DFT results

compound  space group  case  theory  result
Zr6AgIn  Pm-3  -  PET-MAD-S 1.6 (machine-learned potential)  polycrystalline shear modulus in the Voigt-Reuss-Hill approximation 40.76 GPa; isotropic Young's modulus in the Voigt–Reuss–Hill (VRH) scheme 107.2 GPa; elastic tensor component C11 168.2 GPa; elastic tensor component C12 60.52 GPa; elastic tensor component C44 33.78 GPa; ν_H 0.315
tetragonal RbCsMgBrCl3  I4mm  biaxial ε_∥ = +1%, (001) plane  hybrid DFT (HSE06)  cell length a 5.138 Å; c 17.22 Å; crystal density 3.133 g/cm³; mean NN distance 2.825 Å; shortest Mg–neighbor distance in the first coordination shell 2.460 Å; largest Mg–ligand distance in the first coordination shell 2.692 Å
rhombohedral ZnHfO3  R3c  -  DFT (r2SCAN)  crystal density 8.399 g/cm³; mean NN distance 2.002 Å; cell length a 5.282 Å; c 14.33 Å; avg. NN distance at the Hf site (3 neighbors) 2.048 Å
rhombohedral ordered CdS0.75Se0.125Te0.125  R3m  ε_[0001] = +1%, uniaxial  DFT (PBEsol)  strain-induced change in total energy 0.533 meV/atom; σ (uniaxial, tension positive) 0.652 GPa